Calculated properties

We ran r²SCAN-D4//ωB97X-D3(BJ) on the gas-phase negative-ion formation process ScF + e⁻ → F⁻ + Sc (remark: not checked against measurements) and found that its 0 K thermochemical limit for the reaction is 3.25 eV.

We ran CCSD(T)//ωB97X-D3(BJ) on electron ionization of gaseous V(OH)$_{4}$ with neutral loss of V(OH)$_{3}$ to leave OH⁺ and 2 free electrons (remark: not checked against measurements; some of this molecule's thresholds have a large triples correction) and found that its 0 K thermochemical limit for the reaction is 16.97 eV.

We ran ωB97M-V//ωB97X-D3(BJ) on the dissociative attachment process e + BiI$_{3}$ → I + BiI$_{2}$⁻ in the gas phase (remark: not checked against measurements) and found that its 0 K thermochemical limit for the reaction is -0.80 eV.

When the gas-phase dissociative ionization e⁻ + TaF5(py) → TaF4(py) + F⁺ + 2 e⁻ (py: pyridine) is calculated with r²SCAN-D4//ωB97X-D3(BJ) (remark: not checked against measurements), the 0 K thermochemical limit for the reaction is 23.89 eV.

We ran PBE0-D3(BJ)//ωB97X-D3(BJ) on the gas-phase dissociative ionization e⁻ + Ru(EtCp)Me(CO)2 → Ru(EtCp)Me(CO)⁺ + CO + 2 e⁻ (remark: not checked against measurements) and found that its 0 K thermochemical limit for the reaction is 9.25 eV.

We ran PBE0-D3(BJ)//ωB97X-D3(BJ) on the gas-phase dissociative ionization e⁻ + InH(NMe3) → In(NMe3) + H⁺ + 2 e⁻ (remark: not checked against measurements) and found that its 0 K thermochemical limit for the reaction is 16.12 eV.

When the gas-phase DEA reaction SOI$_{2}$ + e⁻ → SOI + I⁻ is calculated with CCSD(T)//ωB97X-D3(BJ) (remark: not checked against measurements), the 0 K thermochemical limit for the reaction is -1.94 eV.

We ran ωB97M-V//ωB97X-D3(BJ) on the gas-phase ion-pair formation e⁻ + PhEt → CH2Ph⁺ + CH3⁻ + e⁻ (parent molecule: ethylbenzene) (remark: not checked against measurements) and found that its 0 K thermochemical limit for the reaction is 10.44 eV.

When the gas-phase DEA reaction CFCl$_{2}$Br + e⁻ → CFClBr + Cl⁻ is calculated with r²SCAN-D4//ωB97X-D3(BJ) (remark: not checked against measurements), the 0 K thermochemical limit for the reaction is -0.55 eV.

When the dissociative attachment process e + NiBr$_{2}$ → Br + NiBr⁻ in the gas phase is calculated with B2GP-PLYP-D3(BJ)//ωB97X-D3(BJ) (remark: not checked against measurements; a ground state's spin is unsure; an electronic state is unsure), the 0 K thermochemical limit for the reaction is 2.01 eV.

We ran r²SCAN-D4//ωB97X-D3(BJ) on the gas-phase dissociative ionization e⁻ + MoF2(NH2) → MoF2⁺ + NH2 + 2 e⁻ (remark: not checked against measurements) and found that its 0 K thermochemical limit for the reaction is 12.55 eV.

We ran B2GP-PLYP-D3(BJ)//ωB97X-D3(BJ) on the gas-phase ion-pair formation e⁻ + MoCl2(OEt) → MoCl(OEt)⁺ + Cl⁻ + e⁻ (remark: not checked against measurements) and found that its 0 K thermochemical limit for the reaction is 7.93 eV.

We ran ωB97M-V//ωB97X-D3(BJ) on the EI fragmentation pathway AuF + e⁻ → Au⁺ + F + 2e⁻ (gas phase) (remark: not checked against measurements) and found that its 0 K thermochemical limit for the reaction is 11.98 eV.

When the gas-phase dissociative electron attachment e⁻ + SiEtF2 → SiF2 + C2H5⁻ is calculated with B2GP-PLYP-D3(BJ)//ωB97X-D3(BJ) (remark: not checked against measurements), the 0 K thermochemical limit for the reaction is 1.97 eV.

We ran ωB97M-V//ωB97X-D3(BJ) on the reaction WOCl$_{2}$(g) + e⁻ → WOCl⁺(g) + Cl(g) + 2e⁻ (remark: not checked against measurements; a ground state's spin is unsure) and found that its 0 K thermochemical limit for the reaction is 13.21 eV.

When the gas-phase dissociative electron attachment e⁻ + CoHCl2 → CoCl2⁻ + H is calculated with ωB97M-V//ωB97X-D3(BJ) (remark: not checked against measurements), the 0 K thermochemical limit for the reaction is -1.45 eV.

We ran ωB97M-V//ωB97X-D3(BJ) on the gas-phase dissociative ionization e⁻ + SiMeCl2 → SiMeCl⁺ + Cl + 2 e⁻ (remark: not checked against measurements) and found that its 0 K thermochemical limit for the reaction is 11.81 eV.

When the reaction Si$_{2}$Cl$_{6}$(g) + e⁻ → Si(SiCl$_{3}$)Cl$_{2}$⁺(g) + Cl(g) + 2e⁻ is calculated with ωB97M-V//ωB97X-D3(BJ) (remark: not checked against measurements), the 0 K thermochemical limit for the reaction is 12.10 eV.

We ran CCSD(T)//ωB97X-D3(BJ) on Cl-atom loss on electron ionization of gaseous AlCl2(OSiH3) (products: AlCl(OSiH3)⁺ + Cl + 2 e⁻) (remark: not checked against measurements) and found that its 0 K thermochemical limit for the reaction is 12.46 eV.

We ran r²SCAN-D4//ωB97X-D3(BJ) on the gas-phase dissociative ionization e⁻ + InMe(SiH3) → InMe + SiH3⁺ + 2 e⁻ (remark: not checked against measurements) and found that its 0 K thermochemical limit for the reaction is 9.47 eV.

When the gas-phase dissociative electron attachment e⁻ + Hdmamp → CH3C(CH2)(CH3)OH + NMe2⁻ (parent molecule: 1-dimethylamino-2-methyl-2-propanol) is calculated with ωB97M-V//ωB97X-D3(BJ) (remark: not checked against measurements), the 0 K thermochemical limit for the reaction is 2.91 eV.

We ran B2GP-PLYP-D3(BJ)//ωB97X-D3(BJ) on the dissociative (e,2e) reaction of gas-phase AuCl(CO) leading to neutral Au(CO) and the Cl⁺ ion (remark: not checked against measurements) and found that its 0 K thermochemical limit for the reaction is 17.52 eV.

When the reaction CuClBr(g) + e⁻ → CuBr⁺(g) + Cl(g) + 2e⁻ is calculated with B2GP-PLYP-D3(BJ)//ωB97X-D3(BJ) (remark: not checked against measurements; the double hybrid and the other functionals disagree), the 0 K thermochemical limit for the reaction is 11.34 eV.

We ran r²SCAN-D4//ωB97X-D3(BJ) on the gas-phase DEA reaction RuO(OH) + e⁻ → Ru(OH) + O⁻ (remark: not checked against measurements; a ground state's spin is unsure) and found that its 0 K thermochemical limit for the reaction is 3.95 eV.

When the gas-phase ion-pair formation e⁻ + Ir(thd)(CO)2 → Ir(CO)2⁻ + thd⁺ (rearranged) + e⁻ (thd: 2,2,6,6-tetramethyl-3,5-heptanedionato) is calculated with ωB97M-V//ωB97X-D3(BJ) (remark: not checked against measurements), the 0 K thermochemical limit for the reaction is 8.91 eV.

We ran r²SCAN-D4//ωB97X-D3(BJ) on the electron-induced fragmentation of gas-phase NiI into I⁺, a neutral nickel atom and 2 outgoing electrons (remark: not checked against measurements; includes a large, rough spin-orbit shift; an electronic state is unsure) and found that its 0 K thermochemical limit for the reaction is 13.19 eV.

When the electron-induced dipolar dissociation of gaseous MnF$_{3}$ into F⁻ and MnF$_{2}$⁺ is calculated with B2GP-PLYP-D3(BJ)//ωB97X-D3(BJ) (remark: not checked against measurements), the 0 K thermochemical limit for the reaction is 10.89 eV.

We ran B2GP-PLYP-D3(BJ)//ωB97X-D3(BJ) on the dissociative attachment process e + SnHI$_{3}$ → H + SnI$_{3}$⁻ in the gas phase (remark: not checked against measurements) and found that its 0 K thermochemical limit for the reaction is -1.34 eV.

When the gas-phase ion-pair formation e⁻ + GeMe(OH)2 → GeMe(OH)⁺ + OH⁻ + e⁻ is calculated with ωB97M-V//ωB97X-D3(BJ) (remark: not checked against measurements), the 0 K thermochemical limit for the reaction is 9.40 eV.

We ran CCSD(T)//ωB97X-D3(BJ) on the dissociative (e,2e) reaction of gas-phase MoO$_{2}$Br leading to neutral MoO$_{2}$ and the Br⁺ ion (remark: not checked against measurements; some of this molecule's thresholds have a large triples correction) and found that its 0 K thermochemical limit for the reaction is 15.65 eV.

When the gas-phase dissociative electron attachment e⁻ + CuCl(C2Me2) → Cu(C2Me2)⁻ (as loosely held pieces) + Cl (C2Me2: 2-butyne) is calculated with r²SCAN-D4//ωB97X-D3(BJ) (remark: not checked against measurements), the 0 K thermochemical limit for the reaction is 4.49 eV.

When the gas-phase dissociative electron attachment e⁻ + Cu(CNMe) → Cu⁻ + CNMe (CNMe: methyl isocyanide) is calculated with B2GP-PLYP-D3(BJ)//ωB97X-D3(BJ) (remark: not checked against measurements), the 0 K thermochemical limit for the reaction is -0.28 eV.